Computed values

Calculations on the (101) surface of LuAsO4 [I41/amd] (ending in Lu over 2 O, from the bulk band edges) with HSE06 yield an electron affinity of 1.2 eV.

With HSE06, we obtain for the (102) surface of ZnTaO₃ (zinc tantalum oxide) [P1̄, triclinic] (O-terminated, with O and Zn beneath, from the bulk band edges) an electron affinity of 3.5 eV.

Calculations on the (001) surface of rubidium fluorosulfite (RbSO₂F) [P2₁/m, monoclinic] (terminated by 2 O, with Rb beneath, from the bulk band edges) with r2SCAN yield an electron affinity of 1.8 eV.

Calculations on the (001) surface of copper(I) vanadate (Cu₃VO₄) [I4̄2m, tetragonal] (terminated by a half-occupied layer of Cu, with 2 O beneath, from the bulk band edges) with HSE06 yield an electron affinity of 3.2 eV.

With HSE06, we obtain for the (0001) Ca₁₀V₃O₁₂(PO₄)₃F₂ surface [P6̄, hexagonal] (terminated by a half-occupied layer of Ca, with 3 O and Ca₃V₃O₆F beneath, from the bulk band edges) an electron affinity of 1.9 eV.

Calculations on the (102) surface of MgCd₂ZnSe₄ (magnesium cadmium zinc selenide) [I4̄, tetragonal] (Se-terminated, with MgCd₂ZnSe₃ beneath, from the bulk band edges) with HSE06 yield an electron affinity of 4.2 eV.

Calculations on the (110) surface of CaMgSnO₄ (calcium magnesium tin oxide) [Imma, orthorhombic] (terminated by a half-occupied layer of Ca, with 2 O beneath, from the bulk band edges) with r2SCAN yield an electron affinity of 2.5 eV.

With HSE06, we obtain for the (001) surface of chalcopyrite ZnSiAs2 [I-42d] (ending in half a plane of As over ZnSi, from the bulk band edges) an electron affinity of 3.8 eV.

With HSE06, we obtain for the (101̄) surface of K₄Ti₃S₁₄ (potassium titanium sulfide) [C2/c, monoclinic] (S-terminated, with K beneath, from the bulk band edges) an electron affinity of 3.0 eV.

With r2SCAN+rVV10, we obtain for the (102) tetragonal CsPb₂Cl₅ surface (Pb-terminated, with 2 Cl beneath, from the bulk band edges) an electron affinity of 2.4 eV.

With r2SCAN+rVV10, we obtain for the (001) surface of NbSbF10 [P-1] (ending in F over F, from the bulk band edges) an electron affinity of 5.7 eV.

Calculations on the (211) surface of SrMnO3 [Pm-3m] (ending in half a plane of O over SrMnO, from the bulk band edges) with HSE06 yield an electron affinity of 4.9 eV.

With r2SCAN+rVV10, we obtain for the (210) surface of Cd₃BeSe₄ (cadmium beryllium selenide) [P4̄3m, cubic] (Se-terminated, with 2 Cd beneath, from the bulk band edges) an electron affinity of 4.5 eV.

Calculations on the (001) ordered Hf₀.₅Ti₀.₅O₂ surface [I4̄m2, tetragonal] (O-terminated, with Hf beneath, from the bulk band edges) with r2SCAN yield an electron affinity of 4.2 eV.

With HSE06, we obtain for the (110) α-magnesium pyrophosphate surface [P2₁/c, monoclinic] (O-terminated, with 3 O beneath, from the bulk band edges) an electron affinity of 1.1 eV.

Calculations on the (010) surface of SrZn₂F₆ (strontium zinc fluoride) [C2/m, monoclinic] (SrZn₂F₆-terminated, with SrZn₂F₆ beneath, from the bulk band edges) with r2SCAN yield an electron affinity of 2.4 eV.

Calculations on the (011̄) surface of Ba₂MoO₅ (barium molybdenum oxide) [P1, triclinic] (terminated by O (out of BaO), with O, MoO, Ba (out of BaO) and O beneath, from the bulk band edges) with HSE06 yield an electron affinity of 2.3 eV.

Calculations on the (110) defect chalcopyrite zinc gallium selenide surface (terminated by a half-occupied layer of GaSe₂, with Se beneath, from the bulk band edges) with r2SCAN yield an electron affinity of 4.5 eV.

Calculations on the (102) surface of SrNiC2 [Amm2] (ending in Ni over Sr, from the bulk band edges) with r2SCAN yield an electron affinity of 2.8 eV.

With r2SCAN, we obtain for the (001) surface of Ag₂ZnF₅ (silver zinc fluoride) [Cc, monoclinic] (F-terminated, with Ag beneath, from the bulk band edges) an electron affinity of 7.0 eV.

Calculations on the (001) surface of Cu₄Ga₃AlSe₈ (copper gallium aluminum selenide) [P1, triclinic] (Se-terminated, with Ga, Se and Al beneath, from the bulk band edges) with r2SCAN yield an electron affinity of 4.4 eV.

With r2SCAN, we obtain for the (001) surface of CuIn3P2S2 [P-4m2] (ending in half a plane of Cu over S, from the bulk band edges) an electron affinity of 4.9 eV.

Calculations on the (001) surface of BaFe2(PO4)2 [P1] (ending in half a plane of Ba over O, P and 3 O, from the bulk band edges) with HSE06 yield an electron affinity of 0.2 eV.

With r2SCAN, we obtain for the (210) surface of Mg3HgS4 [P-43m] (ending in half a plane of Mg over S, from the bulk band edges) an electron affinity of 4.0 eV.

Calculations on the (100) SrBiS₂F surface [P4/nmm, tetragonal] (SrBiS₂F-terminated, with SrBiS₂F beneath, from the bulk band edges) with HSE06 yield an electron affinity of 3.8 eV.

Calculations on the (111̄) surface of Zn₃Mn₃O₈ (zinc manganese oxide) [C2/m, monoclinic] (terminated by a half-occupied layer of Zn, with Mn₂O₄ beneath, from the bulk band edges) with r2SCAN yield an electron affinity of 4.3 eV.

Calculations on the (010) NaSc(HPO₄)₂ surface [Cc, monoclinic] (HO-terminated, with 2 O, O, H, a half-occupied layer of P, PO, O and HO beneath, from the bulk band edges) with HSE06 yield an electron affinity of 1.6 eV.

Calculations on the (010) Ca₃Cr₃(PO₄)₄ surface [P1̄, triclinic] (Cr₂O-terminated, with 2 O beneath, from the bulk band edges) with r2SCAN+U yield an electron affinity of 2.5 eV.

Calculations on the (011) surface of ZnC2O4 [P21/c] (ending in O over O and C, from the bulk band edges) with HSE06 yield an electron affinity of 3.7 eV.

Calculations on the (100) surface of barium tetrafluoroberyllate (BaBeF₄) [Pnma, orthorhombic] (Ba-terminated, with F beneath, from the bulk band edges) with HSE06 yield an electron affinity of -1.8 eV.

Calculations on the (101) surface of AgCuGa2Se4 [I-4] (ending in Cu over Se, from the bulk band edges) with HSE06 yield an electron affinity of 4.4 eV.

Calculations on the (100) surface of Ba2HoInSe5 [Cmc21] (ending in half a plane of Ba2HoInSe5 over Ba2HoInSe5, from the bulk band edges) with HSE06 (remark: 4f levels left out) yield an electron affinity of 3.2 eV.